Calculated properties

Ru in P6_3/mmc, hexagonal, periodically ordered alloy containing 1 Hf_Ru per 16 Ru lattice sites, charge-neutral Ru15Hf cell with P-6m2 symmetry, under [0001] uniaxial tensile stress, remaining stresses zero
functional: PBEsol
tensile Cauchy stress σ at a strain of 15%: 36.4 GPa
tensile Cauchy stress σ at a strain of 17.5%: 35.3 GPa

GaSb in F-43m, cubic, one-dimensional strain normal to (111), laterally clamped
functional: RPBE
tensile Cauchy stress σ at a strain of 16.5%: 6.83 GPa
tensile Cauchy stress σ at a strain of 18%: 6.43 GPa

WC in P-6m2, WC-type structure, under a constant hydrostatic pressure of 4 GPa, in tension along [2-1-10], other stresses relaxed, stress and strain counted from the hydrostatic state
functional: r2SCAN
tensile Cauchy stress σ at a strain of 30%: 65.1 GPa

NaCl in Fm-3m, cubic, [111] tensile deformation with full transverse and shear relaxation
functional: PBEsol
tensile Cauchy stress σ at a strain of 15%: 5.18 GPa
tensile Cauchy stress σ at a strain of 17.5%: 6.04 GPa
tensile Cauchy stress σ at a strain of 20%: 6.88 GPa